Within PBEsol on HSE06 geometries, the N_C–Mg_Si complex in 4H-SiC (4H polytype, charge 0, spin 1/2, on the hexagonal site of C and the quasi-cubic site of Si, about C1 symmetry, nucleus: C with 4 Si at 1.88 to 1.90 Å, 2.88 Å from the atom with the most spin, the higher in isotropic coupling's size of 2 such) is found to have an A_iso(¹³C) of 8.40 MHz, a dipolar ¹³C hyperfine coupling constant T (A∥ = a_iso + 2T) of 6.49 MHz and a Voronoi spin population of the atom of 0.060 electrons.
Within r2SCAN on HSE06 geometries, the Sn_C–N_C complex in C [Fd-3m, No. 227] (charge 0, spin 1/2, about Cs symmetry, nucleus: C with 4 C at 1.53 to 1.55 Å, 2.34 Å from the atom with the most spin, mean of 2 alike) (remark: in a test radical the isotropic part was over 25% off the all-electron value) is found to have an A_iso(¹³C) of 43.9 MHz and a dipolar ¹³C hyperfine coupling constant T (A∥ = a_iso + 2T) of 3.75 MHz.